First-principles data

With r2SCAN+rVV10 with HSE06 band edges, we obtain for P63/mmc WSe2(0001) on Amm2 BaTiO3(100) a valence offset (film less substrate) of 1.97 eV and a conduction offset (film less substrate) of -0.13 eV.
Calculations on a RuAl/AlP (001) Schottky contact with DFT (r2SCAN) yield an interface energy of 1.16 J/m².
Calculations on the GaAsP (P content 50%)/In0.0625Al0.875Ga0.0625P heterojunction, pseudomorphic on GaP(001) with HSE06 + SOC yield an electron barrier from the first layer into the second of -0.541 eV, a hole barrier from the first layer into the second of 0.872 eV, a theoretical first layer's gap of 1.816 eV and a theoretical second layer's gap of 2.146 eV.
With r2SCAN+rVV10, we obtain for a perovskite YScO3 (100)/cubic Si (110) stack a work of separation of 1.53 J/m², a shortest distance across of 1.73 Å and an interface dipole of -2.77 eV.
Calculations on the InGaP (In content 56.25%)/AlGaAs (Al content 75%) heterojunction, pseudomorphic on GaAs(001) with HSE06 + SOC yield an electron barrier from the first layer into the second of 0.156 eV, a hole barrier from the first layer into the second of -0.030 eV, a theoretical first layer's gap of 1.835 eV and a theoretical second layer's gap of 1.961 eV.
With r2SCAN with HSE06 band edges, we obtain for a Zr3Au/4H-SiC (0001) Schottky contact (remark: this method failed its lab check) an electron barrier of 1.13 eV and a hole barrier of 2.01 eV.
With r2SCAN+rVV10, we obtain for a body-centered tetragonal In (110)/trigonal BaSb2O6 (10-12) stack a shortest distance across of 2.11 Å and an interface dipole of -0.50 eV.
Calculations on a ZrGa2/diamond (001) Schottky contact with r2SCAN with HSE06 band edges (remark: this method failed its lab check) yield an electron barrier of 3.91 eV and a hole barrier of 1.38 eV.